{"compound": "Mo4Nb5", "space_group": "I4/mmm", "method": "PET-MAD-S 1.6 (machine-learned potential)", "V/N [Å^3/atom]": 17}
{"compound": "ZrTaCo4", "space_group": "F-43m", "method": "DFT-PBEsol", "V/N [Å^3/atom]": 13}
{"compound": "AlIr2Mo", "space_group": "P4/mmm", "method": "PET-OMAD-S (machine-learned potential)", "V/N [Å^3/atom]": 14}
{"compound": "Hf2PdAu3", "space_group": "P4mm", "method": "DFT-r2SCAN", "V/N [Å^3/atom]": 18}
{"compound": "Zn4Ge4Te3Se", "space_group": "P3m1", "method": "vdW-DF3-opt2", "V/N [Å^3/atom]": 22}
{"compound": "Mo6Ta", "space_group": "R-3m", "method": "DFT-r2SCAN", "V/N [Å^3/atom]": 16}
{"compound": "Pb3SSe2", "space_group": "P2_1/m", "method": "SevenNet-0 (machine-learned potential)", "V/N [Å^3/atom]": 29}
{"compound": "Al3Mn4Ta", "space_group": "P4/mmm", "method": "MACE-MPA-0 (machine-learned potential)", "V/N [Å^3/atom]": 13}
{"compound": "Pb2Cd3BaSr2Te8", "space_group": "C2/m", "method": "DFT-PBEsol", "V/N [Å^3/atom]": 33}
{"compound": "ZnCdMg2O4", "space_group": "Cmmm", "method": "MACE-MPA-0 (machine-learned potential)", "V/N [Å^3/atom]": 11}
{"compound": "GaScO3", "space_group": "C2/c", "method": "DFT-HSE06", "V/N [Å^3/atom]": 12}
{"compound": "CaLa2O2", "space_group": "I4/mmm", "method": "DFT-PBEsol", "V/N [Å^3/atom]": 30}
{"compound": "Ca2Sr5", "space_group": "C2/m", "method": "DFT-r2SCAN", "V/N [Å^3/atom]": 53}
{"compound": "Ni3CoZr4Si4", "space_group": "Pm", "method": "DFT-PBEsol", "V/N [Å^3/atom]": 15}
{"compound": "MoCrC", "space_group": "Ima2", "method": "DFT-r2SCAN", "V/N [Å^3/atom]": 10}
{"compound": "Ru3Al2B2", "space_group": "Cmmm", "method": "PET-MAD-S 1.6 (machine-learned potential)", "V/N [Å^3/atom]": 11}
{"compound": "Mg3PdAl3Ge2", "space_group": "P-62m", "method": "DFT-HSE06", "V/N [Å^3/atom]": 18}
{"compound": "Cu2AuY3Mg3", "space_group": "P-62m", "method": "PET-OMAD-S (machine-learned potential)", "V/N [Å^3/atom]": 21}
{"compound": "Sn4Au2Sr3", "space_group": "C2/m", "method": "MACE-MPA-0 (machine-learned potential)", "V/N [Å^3/atom]": 29}
{"compound": "Sc4Cu5Ag", "space_group": "Amm2", "method": "DFT-r2SCAN", "V/N [Å^3/atom]": 16}
{"compound": "Al6NiRhCo4", "space_group": "Imm2", "method": "PET-OMat-S (machine-learned potential)", "V/N [Å^3/atom]": 12}
{"compound": "InAl3Ru4Mg8", "space_group": "Imm2", "method": "DFT-PBEsol", "V/N [Å^3/atom]": 18}
{"compound": "AlIrBaO6", "space_group": "P312", "method": "DFT-r2SCAN", "V/N [Å^3/atom]": 14}
{"compound": "UPO4Cl", "space_group": "Cmcm", "method": "SevenNet-l3i5 (machine-learned potential)", "V/N [Å^3/atom]": 16}